Calculated properties

SnWO<sub>5</sub> [Pmn2<sub>1</sub>], (010) in-plane biaxial strain of -1.5%
functional: PET-OMat-S (machine-learned potential)
volume: 14.2 Å³/atom

Pb3HfTi2O9 [Cmmm], at 6 GPa
functional: SevenNet-0 (machine-learned potential)
volume: 12.7 Å³/atom